Computed values

When sulfur-site selenium (6-fold site) in ZrSc6S8 (space group Fm-3m, #225) (1 in 32) is calculated with SCAN+rVV10, the N(E) within ~0.4 eV of E_F is 0.505 states/eV per atom. When chromium-site molybdenum in Cr2Ti (space group Fd-3m, #227) (1 in 16) is calculated with r2SCAN+rVV10, the N(E) within ~0.4 eV of E_F is 0.608 states/eV per atom. We ran r2SCAN on beryllium-site arsenic in HfBe2 (space group P6/mmm, #191) (1 in 24) and found that its N(E) within ~0.4 eV of E_F is 0.457 states/eV per atom. When Fe5Mn3Nb8 (space group Pm-3m, #221) is calculated with HSE06, the N(E) within ~0.4 eV of E_F is 0.594 states/eV per atom, the spin polarization P close to the Fermi level is 11.69 % and the largest local magnetic moment (spin contribution) is 3.113 μ_B. We ran r2SCAN on Al3InPd4La2 (space group C222, #21) and found that its N(E) within ~0.4 eV of E_F is 0.625 states/eV per atom. When AuBe5-type Pt5U is calculated with HISS, the N(E) within ~0.4 eV of E_F is 0.865 states/eV per atom, the spin polarization P close to the Fermi level is 51.75 % and the largest local magnetic moment (spin contribution) is 2.223 μ_B. When Sn3InAg12 (space group P4/mmm, #123) is calculated with HSE06, the N(E) within ~0.4 eV of E_F is 0.278 states/eV per atom. When a neutral vacant arsenic site (site 2 of 5) in GaIn6N2As5 (space group R3m, #160) (42-atom cell) is calculated with HSE06, the N(E) within ~0.4 eV of E_F is 0.085 states/eV per atom. We ran HSE06 on CoMn3Si (space group P213, #198) and found that its N(E) within ~0.4 eV of E_F is 0.278 states/eV per atom, its spin polarization P close to the Fermi level is 13.12 % and its largest local magnetic moment (spin contribution) is 3.627 μ_B. We ran PBEsol on a neutral silver interstitial in AgAu9Mg2 (space group P4/mmm, #123) (48-atom cell) and found that its N(E) within ~0.4 eV of E_F is 0.297 states/eV per atom. We ran SCAN+rVV10 on lead-site bismuth in NbTiPb2O6 (space group Fm-3m, #225) (1 in 8) and found that its N(E) within ~0.4 eV of E_F is 0.355 states/eV per atom. When a neutral vacant magnesium site in GaMg3Ca2 (space group R-3m, #166) (24-atom cell) is calculated with r2SCAN, the N(E) within ~0.4 eV of E_F is 0.589 states/eV per atom. When oxygen-site sulfur in Cu3Ru4O12 (space group Im-3, #204) (1 in 24) is calculated with optPBE-vdW, the N(E) within ~0.4 eV of E_F is 0.722 states/eV per atom. When a neutral Y-on-In antisite in YNi4In (space group F-43m) (24-atom cell) is calculated with r2SCAN, the N(E) within ~0.4 eV of E_F is 0.732 states/eV per atom. We ran r2SCAN on tantalum-site hafnium in CuIr2Ta (space group P4/mmm, #123) (1 in 8) and found that its N(E) within ~0.4 eV of E_F is 0.250 states/eV per atom. When Ni9Pd2Co (space group P4/mmm, #123) is calculated with BEEF-vdW, the N(E) within ~0.4 eV of E_F is 1.403 states/eV per atom, the spin polarization P close to the Fermi level is -69.18 % and the largest local magnetic moment (spin contribution) is 1.820 μ_B. We ran HSE06 on Pt substituting for Pd (site 1 of 4) in Ca2Pd9Bi (space group P4/mmm) (1 in 18) and found that its N(E) within ~0.4 eV of E_F is 0.362 states/eV per atom. When Ag substituting for Cu in SrCu4As2 (space group P42/mnm) (1 in 16) is calculated with HISS, the N(E) within ~0.4 eV of E_F is 0.112 states/eV per atom. When Cr substituting for V in VPd4Cu3 (space group Pmma) (1 in 4) is calculated with PBEsol (remark: doubtful), the N(E) within ~0.4 eV of E_F is 0.747 states/eV per atom, the spin polarization P close to the Fermi level is -2.90 %, the net spin magnetization integrated over the cell is 1.836 μ_B and the largest local magnetic moment (spin contribution) is 2.970 μ_B. When antimony-site silicon in FeY6Sb2 (space group P-62m, #189) (1 in 6) is calculated with PBEsol, the N(E) within ~0.4 eV of E_F is 1.056 states/eV per atom, the spin polarization P close to the Fermi level is 4.08 %, the net spin magnetization integrated over the cell is 0.664 μ_B and the largest local magnetic moment (spin contribution) is 1.180 μ_B. We ran OFR2 on barium-site niobium in cubic perovskite MoBaO3 (1 in 8) (remark: doubtful: the cell's symmetry or starting geometry may have kept it from a lower structure) and found that its N(E) within ~0.4 eV of E_F is 0.475 states/eV per atom. We ran GAM on a neutral vacant aluminum site (site 2 of 3) in Al5Cu (space group P-6m2, #187) (24-atom cell) and found that its N(E) within ~0.4 eV of E_F is 0.377 states/eV per atom. When a neutral vacant palladium site in InPd3Ba2 (space group R-3m, #166) (24-atom cell) is calculated with HSE06, the N(E) within ~0.4 eV of E_F is 0.475 states/eV per atom. When aluminum-site nickel (3-fold site) in Al3Rh (space group P63/mmc, #194) (1 in 24) is calculated with r2SCAN, the N(E) within ~0.4 eV of E_F is 0.191 states/eV per atom. We ran r2SCAN on SnZn8Cu4 (space group C2/m, #12) and found that its N(E) within ~0.4 eV of E_F is 0.285 states/eV per atom. When NpSi2 (space group C2/c, #15) is calculated with rVV10, the N(E) within ~0.4 eV of E_F is 1.459 states/eV per atom and the largest local magnetic moment (spin contribution) is 3.303 μ_B. We ran r2SCAN on ruthenium-site iron in Pd2RuTa (space group P4/mmm, #123) (1 in 8) and found that its N(E) within ~0.4 eV of E_F is 0.539 states/eV per atom, its spin polarization P close to the Fermi level is -14.24 %, its net spin magnetization integrated over the cell is 3.826 μ_B and its largest local magnetic moment (spin contribution) is 3.050 μ_B. We ran r2SCAN on germanium-site silicon in inverse Heusler CoFe2Ge (1 in 8) and found that its N(E) within ~0.4 eV of E_F is 0.608 states/eV per atom, its spin polarization P close to the Fermi level is -30.89 %, its net spin magnetization integrated over the cell is 46.12 μ_B and its largest local magnetic moment (spin contribution) is 2.889 μ_B. When zirconium-site scandium in AlCo2Zr (space group Fm-3m, #225) (1 in 8) is calculated with PBEsol, the N(E) within ~0.4 eV of E_F is 0.598 states/eV per atom, the spin polarization P close to the Fermi level is 31.03 %, the net spin magnetization integrated over the cell is 6.691 μ_B and the largest local magnetic moment (spin contribution) is 0.495 μ_B. We ran HSE06 on RhPdLa2 (space group Pm, #6) and found that its N(E) within ~0.4 eV of E_F is 0.505 states/eV per atom and its mixing enthalpy with respect to Cmcm LaRh and Cmcm LaPd is -13.69 meV per atom. We ran r2SCAN on a neutral vacant palladium site (4-fold site) in Ga4Pd3IrY2 (space group P-4m2, #115) (30-atom cell) and found that its N(E) within ~0.4 eV of E_F is 0.524 states/eV per atom. We ran HSE06 on Ag3Zn2 (space group C2/m, #12) (remark: doubtful: the k-mesh, or the interpolation on it, may be too coarse) and found that its N(E) within ~0.4 eV of E_F is 0.222 states/eV per atom.